Computed values

HfO2 (Pca21), Sr on Hf's site next to Y on Hf's site, charge 0, spin 1/2, about C1 symmetry, nucleus: Hf with 7 O at 2.06 to 2.27 Å, 2.1 Å from the atom with the most spin by HSE06 (remark: a lower, rearranged state exists; the electron may be partly the host's own) => integrated spin magnetization in the atom's Voronoi volume -0.012 electrons, spin-up minus spin-down s occupation in the atom's PAW sphere -0.001 electrons, N_p↑ − N_p↓ in the atom's PAW sphere -0.001 electrons, integrated d spin density inside the atomic PAW sphere -0.012 electrons